We ran HSE06 on orthorhombic Ru$_2$C [Pnnm] (remark: without LO-TO splitting) and found that its highest phonon wavenumber at q = 0 (without LO–TO splitting) is 632 1/cm.

We ran vdW-DF3-opt2 on orthorhombic CuInSSe [I2$_1$2$_1$2$_1$] (-2.25% [001] uniaxial strain) (remark: without LO-TO splitting) and found that its highest phonon wavenumber at q = 0 (without LO–TO splitting) is 290 1/cm.

We ran HSE06 on cubic MgYPt$_4$ [F$\bar{4}$3m] (cell parameters taken from MgYNi$_4$) (remark: without LO-TO splitting) and found that its highest phonon wavenumber at q = 0 (without LO–TO splitting) is 405 1/cm.

When trigonal TlCdRhCl$_6$ [P312] (ε$_{biax}$ = +0.5% in the (10$\bar{1}$0) plane) is calculated with HSE06 (remark: without LO-TO splitting), the highest phonon wavenumber at q = 0 (without LO–TO splitting) is 317 1/cm.

We ran HSE06 on CaIrRhO6 [P312] (on the lattice of BaIrRhO6) (remark: doubtful; without LO-TO splitting) and found that its highest phonon wavenumber at q = 0 (without LO–TO splitting) is 900 1/cm.

When monoclinic SrTaP$_2$O$_8$ [C2/m] is calculated with PBEsol (remark: without LO-TO splitting), the highest phonon wavenumber at q = 0 (without LO–TO splitting) is 1174 1/cm.

When trigonal Pb$_2$CdI$_6$ [P$\bar{3}$1m] (ε$_{biax}$ = -0.75% in the (0001) plane) is calculated with PET-OMAD-S+D3(BJ) (machine-learned potential) (remark: without LO-TO splitting), the highest phonon wavenumber at q = 0 (without LO–TO splitting) is 126 1/cm.

When trigonal SrBi$_2$O$_6$ [P$\bar{3}$1m] (ε$_{biax}$ = +3% in the (10$\bar{1}$0) plane) is calculated with PBEsol (remark: without LO-TO splitting), the highest phonon wavenumber at q = 0 (without LO–TO splitting) is 546 1/cm.

We ran PBEsol on cubic Ba$_2$Rh [Fm$\bar{3}$m] (remark: without LO-TO splitting) and found that its highest phonon wavenumber at q = 0 (without LO–TO splitting) is 86 1/cm.

We ran PET-OMat-S (machine-learned potential) on SrCaGe2TeS3 [Pm] (remark: without LO-TO splitting) and found that its highest phonon wavenumber at q = 0 (without LO–TO splitting) is 266 1/cm.

When dehydroxylated pyrophyllite (Al$_2$Si$_4$O$_{11}$) [P$\bar{1}$] (+1.5% [010] uniaxial strain) is calculated with r²SCAN+D3(BJ) (remark: without LO-TO splitting), the highest phonon wavenumber at q = 0 (without LO–TO splitting) is 1131 1/cm.

We ran r²SCAN on rhombohedral HfZrCrMo$_3$ [R3m] (remark: without LO-TO splitting) and found that its highest phonon wavenumber at q = 0 (without LO–TO splitting) is 332 1/cm.

We ran PET-OMat-S (machine-learned potential) on orthorhombic CdPb$_3$Te$_4$ [Pmm2] (remark: without LO-TO splitting) and found that its highest phonon wavenumber at q = 0 (without LO–TO splitting) is 113 1/cm.

We ran HSE06 on hexagonal BaTiAs$_2$ [P6$_3$/mmc] (remark: without LO-TO splitting) and found that its highest phonon wavenumber at q = 0 (without LO–TO splitting) is 271 1/cm.

When tetragonal Cu$_2$TlGaS$_4$ [I$\bar{4}$] is calculated with MACE-MPA-0 (machine-learned potential) (remark: without LO-TO splitting), the highest phonon wavenumber at q = 0 (without LO–TO splitting) is 295 1/cm.

When rhombohedral TiTaAuC [R3m] is calculated with PBEsol (remark: without LO-TO splitting), the highest phonon wavenumber at q = 0 (without LO–TO splitting) is 682 1/cm.

We ran r²SCAN on tetragonal CdBe$_4$SSe$_4$ [I$\bar{4}$m2] (remark: without LO-TO splitting) and found that its highest phonon wavenumber at q = 0 (without LO–TO splitting) is 589 1/cm.

We ran PBEsol on rhombohedral VFe$_4$AlPb$_2$ [R$\bar{3}$m] (remark: without LO-TO splitting) and found that its highest phonon wavenumber at q = 0 (without LO–TO splitting) is 273 1/cm.

When orthorhombic FrPdS$_2$ [Cmcm] is calculated with r²SCAN (remark: without LO-TO splitting), the highest phonon wavenumber at q = 0 (without LO–TO splitting) is 357 1/cm.

We ran GFN1-xTB (tight binding) on trigonal AuAl$_3$P$_4$ [P3m1] (remark: without LO-TO splitting) and found that its highest phonon wavenumber at q = 0 (without LO–TO splitting) is 427 1/cm.

When trigonal TiMo$_3$C$_2$N$_2$ [P$\bar{3}$m1] is calculated with PBEsol (remark: without LO-TO splitting), the highest phonon wavenumber at q = 0 (without LO–TO splitting) is 718 1/cm.

We ran HSE06 on hexagonal Ti$_2$PtCuIn$_2$ [P$\bar{6}$m2] (remark: without LO-TO splitting) and found that its highest phonon wavenumber at q = 0 (without LO–TO splitting) is 224 1/cm.

When orthorhombic MgPt$_5$ [Cmmm] is calculated with r²SCAN (remark: without LO-TO splitting), the highest phonon wavenumber at q = 0 (without LO–TO splitting) is 289 1/cm.

We ran SevenNet-l3i5 (machine-learned potential) on monoclinic Li$_5$AlO$_4$ [P2/m] (remark: without LO-TO splitting) and found that its highest phonon wavenumber at q = 0 (without LO–TO splitting) is 685 1/cm.